{"formula": "diamond cubic Si", "sg": "Fd-3m", "case": "Ge on Si's site next to interstitial N, charge 0, spin 1/2, about Cs symmetry, nucleus: Si with 4 Si at 2.37 to 2.46 Å, 3.31 Å from the atom with the most spin", "xc": "HSE06", "remark": "the isotropic part lacks core polarization", "²⁹Si principal hyperfine coupling constant (smallest in magnitude) [MHz]": -80.8, "²⁹Si hyperfine parameter A_2 (principal values ordered by magnitude) [MHz]": -88.9, "²⁹Si HF tensor principal value A_ii (largest in magnitude) [MHz]": -95.1}